Calculations on Ag1 Ga1 Pt1 Zn1 in F-43m with DFT-PBEsol yield a DOS near E_F (about ±0.2 eV) of 0.322 states/eV per atom and an average Fermi velocity of 10.17 10⁵ m/s. Calculations on I2 Mg1 O2 Si1 in Pmm2 with PBE+D3(BJ) yield a DOS near E_F (about ±0.2 eV) of 0.196 states/eV per atom. Calculations on CeFeCoGe2 in I-4m2 (+2% biaxial strain in the (001) plane) with DFT-PBE (remark: doubtful) yield a DOS near E_F (about ±0.2 eV) of 1.262 states/eV per atom. With DFT (LDA), we obtain for N1 Ru2 in R-3m a DOS near E_F (about ±0.2 eV) of 0.966 states/eV per atom and an average Fermi velocity of 4.752 10⁵ m/s. With DFT-PBE, we obtain for LiAg2Al in Fm-3m a DOS near E_F (about ±0.2 eV) of 0.268 states/eV per atom and an average Fermi velocity of 12.23 10⁵ m/s. With LAK, we obtain for TaAg in P4/nmm a DOS near E_F (about ±0.2 eV) of 0.793 states/eV per atom and an average Fermi velocity of 4.267 10⁵ m/s. Calculations on LaPd5 in P6/mmm with DFT-PBE yield a DOS near E_F (about ±0.2 eV) of 0.830 states/eV per atom. Calculations on As1 Sb3 in Cm (-1% biaxial strain parallel to (100)) with DFT-PBE yield a DOS near E_F (about ±0.2 eV) of 0.117 states/eV per atom.